Calculations on BF3 on the unhydroxylated, clean rutile TiO2(110) slab (adsorbed as the whole molecule, 0.87 per square nanometre) with r²SCAN+rVV10 (remark: at best metastable, as a reacted form is lower in r2SCAN+rVV10) yield a shortest adsorbate–surface F–Ti distance of 2.13 Å, a shortest adsorbate–surface B–O distance of 1.51 Å and a largest adsorption-induced change in B-F bond length of 0.136 Å.
Calculations on MoF6 on an otherwise clean Ti(0001) surface (adsorbed as the whole molecule, 0.84 per square nanometre) with r²SCAN+rVV10 (remark: the slab's magnetism is unchecked; the slab's magnetism is probably much exaggerated; at best metastable, as a reacted form is lower in r2SCAN+rVV10; a bond of the surface opens) yield a shortest adsorbate–surface F–Ti distance of 1.97 Å and a largest adsorption-induced change in Mo-F bond length of 0.326 Å.